Computed values

Within HSE, In3Al2P3As2 [R3m] (-3.6% (0001) biaxial strain) is found to have a lattice constant a of 3.962 Å, a lattice constant c of 51.40 Å, a density of 4.572 g/cm³, a mean distance to the nearest neighbour of 2.448 Å, a shortest distance from As to its first shell of neighbours of 2.438 Å and a longest distance from As to its first shell of neighbours of 2.608 Å. LaAuSbBi [Pmm2] (-3% uniaxial strain along [001]) was studied in r²SCAN, where its lattice constant a equals 4.611 Å, its lattice constant b equals 4.613 Å, its lattice constant c equals 10.21 Å, its density equals 10.20 g/cm³, its mean distance to the nearest neighbour equals 3.089 Å and its shortest distance from Bi to its first shell of neighbours equals 2.975 Å. Within HSE, 87R-carborundum [R3m] (-1.2% (11-20) biaxial strain) is found to have a lattice constant a of 3.049 Å, a lattice constant c of 216.0 Å, a density of 3.303 g/cm³, a mean distance to the nearest neighbour of 1.866 Å, a shortest distance from C to its first shell of neighbours of 1.865 Å and a longest distance from C to its first shell of neighbours of 1.876 Å. Experiment gives unstrained SiC (84R, R3m) a = 3.08, c = 211.4 Å. Experiment gives unstrained SiC (phase not stated) a density of 3.2 g/cm³ (fiber). Within GGA-PBEsol, Mn2Co3Ga [P-3m1] is found to have a lattice constant a of 3.975 Å, a lattice constant c of 9.760 Å, a density of 8.864 g/cm³ and a mean distance to the nearest neighbour of 2.419 Å. Within r²SCAN, ScAg5 [C2/m] (+1% (010) biaxial strain) is found to have a lattice constant a of 9.434 Å, a lattice constant b of 3.965 Å, a lattice constant c of 6.050 Å, a density of 9.008 g/cm³, a mean distance to the nearest neighbour of 2.893 Å and a shortest distance from Ag to its first shell of neighbours of 2.882 Å. Within r²SCAN, GaAlAs2 [R3m] is found to have a lattice constant a of 4.012 Å, a lattice constant c of 39.28 Å, a density of 4.487 g/cm³ and a mean distance to the nearest neighbour of 2.454 Å. Within r²SCAN+D3(BJ), HfTiZrS3Se3 [R3] is found to have a lattice constant a of 6.292 Å, a lattice constant c of 17.91 Å, a density of 5.280 g/cm³ and a mean distance to the nearest neighbour of 2.510 Å. Within GGA-PBEsol, Cu4Cd2Ge2SeSTe6 [Cm] (-1.5% biaxial strain in the (001) plane) is found to have a lattice constant a of 11.40 Å, a lattice constant b of 8.358 Å, a lattice constant c of 8.596 Å, a density of 6.086 g/cm³, a mean distance to the nearest neighbour of 2.438 Å and a shortest distance from Se to its first shell of neighbours of 2.376 Å.